First-principles data

Compound; Theory; Remark; Thermochemical threshold at 0 K [eV]
gas-phase dissociative electron attachment e⁻ + MgCl(NMe2) → Mg(NMe2)⁻ + Cl; PBE0-D3(BJ)//ωB97X-D3(BJ); not checked against measurements; 3.54
dissociative (e,2e) ionization of gas-phase AlCl3(PH3) to PH3⁺ and neutral AlCl3; B2GP-PLYP-D3(BJ)//ωB97X-D3(BJ); not checked against measurements; 10.53
gas-phase electron-impact dissociative ionization SbO2(OH) + e⁻ → O⁺ + SbO(OH) + 2e⁻; ωB97M-V//ωB97X-D3(BJ); not checked against measurements; 15.85
the gas-phase dissociative ionization e⁻ + SiMe(NCO) → Si(NCO)⁺ + CH3 + 2 e⁻; CCSD(T)//ωB97X-D3(BJ); not checked against measurements; 10.02
F⁻ formation from gaseous ReO2F2 by electron-induced ion-pair dissociation, leaving ReO2F⁺; PBE0-D3(BJ)//ωB97X-D3(BJ); not checked against measurements; 11.14
the gas-phase ion-pair formation e⁻ + HfCl3(NH2) → HfCl2(NH2)⁺ + Cl⁻ + e⁻; B2GP-PLYP-D3(BJ)//ωB97X-D3(BJ); not checked against measurements; 8.87
gas-phase dissociative electron attachment e⁻ + ZrCl(OMe)2 → ZrCl(OMe) + OCH3⁻; r2SCAN-D4//ωB97X-D3(BJ); "not checked against measurements; a ground state's spin is unsure"; 3.64
gas-phase dissociative electron attachment e⁻ + SiMe(SiH3) → Si(SiH3)⁻ + CH3; B2GP-PLYP-D3(BJ)//ωB97X-D3(BJ); not checked against measurements; 1.30